Calculated properties

Compound & Case & Functional & Remark & Result \\
\hline
a regular As-As bond with added 2 F near the interface of Al2O3 on As-terminated In0.5Ga0.5As(001) & 1.2 Å into the In0.5Ga0.5As from interface 2, the lower As-terminated (001) face of In0.5Ga0.5As against Al2O3 & TASK & one site in one model; one charge is only metastable; the passivant doesn't stay bonded at the defect; includes a wider rearrangement of the stack; the same calculation in HSE06 missed its lab check & (0/-1) charge transition level above the VBM of In0.5Ga0.5As -0.36 eV \\
As_Ga near the pseudomorphic In0.5Ga0.5As/InP(001) heterointerface & 8.1 Å into the In0.5Ga0.5As from interface 1, site bonded to 4 As & r2SCAN meta-GGA & one site in one model; one charge is only metastable; the same calculation in HSE06 missed its lab check & (+2/+1) charge transition level above the VBM of In0.5Ga0.5As -0.06 eV; (+1/0) charge transition level above the VBM of In0.5Ga0.5As 0.23 eV \\